the aqueous cleavage of the Si-O bond of Si(OH)3-OAs(OH)2 (a cluster model of arsenic-doped oxide) by water (helped by H3PO4), 3 further explicit waters, etchant at 1 mol/L, associative path; ωB97M-V/SMD//B3LYP-D4 (remark: this method missed its lab check); in vacuo electronic energy contribution to the free energy of activation at 25 °C: -65.8 kJ/mol; continuum solvation component of the Gibbs free energy barrier at 25 °C: 66.6 kJ/mol; zero-point component ΔE_ZPE of the Gibbs activation energy at 25 °C: 10.1 kJ/mol; thermal correction to ΔH‡ at 25 °C (ZPE not included): -5.4 kJ/mol; entropic contribution (−TΔS‡) to the Gibbs free energy of activation at 25 °C: 68.2 kJ/mol